DFT results

LuYO3 (Pnma) by r2SCAN shifted to the HSE06 gap -> onset of direct absorption at 1 per μm 6.26 eV, computed onset above band gap 0.16 eV, onset of direct absorption at 10 per μm 6.76 eV, direct absorption at 589 nm 0.00 per μm, efficiency of an ideal solar cell 0.5 μm thick by direct absorption 0.0 %
Ba-Ru-Zn-Ga compound BaRuZn2Ga (P4/mmm, #123) by r²SCAN -> states at the Fermi level 0.36 per eV per atom
BaMnO2 (Pnma) by r2SCAN+U -> electron density of states mass 0.73 m_e, effective density of conduction states at 300 K 1.6e+19 per cm³, distance to the next conduction band of its spin 0.49 eV, hole mass 21 m_e, hole density of states mass 19 m_e, effective density of valence states at 300 K 2e+21 per cm³
SeTeTi (C2/m, #12) by r2SCAN+rVV10 -> absorption of a small sphere in water (400 to 700 nm) 15 μm²/μm³, absorption of a small sphere in water (700 to 1350 nm) 5.9 μm²/μm³
Cu2SSeTeZr (C2/m, #12) by r2SCAN + SOC -> valence spin splitting 0.00 meV, valence spin splitting coefficient α 0.00 eV Å, conduction spin splitting 0.00 meV, conduction spin splitting coefficient α 0.00 eV Å
Sc2Mg2Ti (I4/mmm) by r²SCAN -> interband ε2 (3 eV) 13, interband ε2 (5 eV) 3.2
Sr-Mg-Ag compound Sr3Mg7Ag2 (R-3m, #166) by r²SCAN -> states at the Fermi level per eV per atom of its element (Sr 4d) 1.16, states at the Fermi level per eV per atom of its element (Ag 4d) 0.031
rubidium thallium iron chloride (RbTlFeCl5) (C2/c, #15) by r2SCAN+U+rVV10 -> net magnetic moment 0.0 μB/atom